DFT results

Ta13W6Pb [I4/mmm] / DFT-PBEsol / magnetization M 0.00 μB/atom
monoclinic EuBi₁₀HfGe₁₂Te₃₆ [C2, #5] / r²SCAN+rVV10 / shear modulus 13 GPa / tensile modulus 33 GPa